{"compound": "magnesium copper nitride Mg₃CuN", "space_group": "Pm3̄m", "method": "DFT (PBEsol)", "K0 [GPa]": 82}
{"compound": "sodium lithium iridium hydride NaLi₂IrH₆", "space_group": "P3̄m1", "method": "SevenNet-0 (machine-learned potential)", "E_f [eV/atom]": -0.45}